Calculations on diffusion of the pair of substitutional Cl and a vacancy on Si sites along the (131) twin boundary in C54 TiSi2 (with a the shortest axis and c the longest) with DFT-PBEsol (remark: not checked against measurements) yield a segregation energy relative to the same defect in bulk TiSi2 (negative = favourable) of -1.39 eV.
Calculations on diffusion of the interstitial N along the coincidence interface of C54 TiSi2(001) with Ti-terminated TiN(111) (matched at 7:19 surface cells, rotated by 4.2°, TiN strained by -3.1% and -3.6%, with a the shortest axis and c the longest) with DFT-PBEsol (remark: the same calculation in r2SCAN missed its lab check; an idealized interface; not relaxed in its magnetic state; the interface was relaxed in a higher electronic state) yield a segregation energy relative to the same defect in bulk TiSi2 (negative = favourable) of -2.45 eV.
Calculations on diffusion of the Ti vacancy along the coincidence interface of C54 TiSi2(001) with N-terminated wurtzite AlN(000-1) (matched at 4:9 surface cells, rotated by 0.1°, AlN strained by 2.5% and 1.9%, with a the shortest axis and c the longest) with RPBE (remark: the same calculation in r2SCAN missed its lab check; an idealized interface) yield a segregation energy relative to the same defect in bulk TiSi2 (negative = favourable) of -1.85 eV.